NaCl-type SrO by LDA => hole effective mass m<sub>h</sub>* harmonically averaged over directions 0.785 m_e
K2PtBr4 (space group P4/mmm), +1% biaxial strain in the (001) plane by PBEsol (remark: doubtful) => hole effective mass m<sub>h</sub>* harmonically averaged over directions 3.456 m_e
MgZn<sub>2</sub>S<sub>2</sub>Te (space group P3m1), in the CdZn<sub>2</sub>S<sub>2</sub>Te lattice by PBEsol => hole effective mass m<sub>h</sub>* harmonically averaged over directions 0.255 m_e
rock salt NaI, under an applied pressure of 1.5 GPa by PBEsol => hole effective mass m<sub>h</sub>* harmonically averaged over directions 0.673 m_e, VRH shear modulus G 11.46 GPa, Hill-averaged Young's modulus 29.76 GPa, second-order elastic constant C<sub>11</sub> 53.37 GPa, second-order elastic constant C<sub>12</sub> 10.14 GPa; vs experiment: NaI (Fm-3m) at ambient pressure: shear modulus 8.5 GPa (polycrystal, 298 K), C12 9.12 GPa (single crystal, 300 K); NaI (NaCl structure, Fm-3m) at ambient pressure: Young's modulus 21.85 GPa (polycrystal, 298 K, Voigt-Reuss-Hill average of single-crystal constants, from single-crystal elastic constants); NaI (cubic, Fm-3m) at ambient pressure: C11 30.07 GPa (single crystal, 300 K)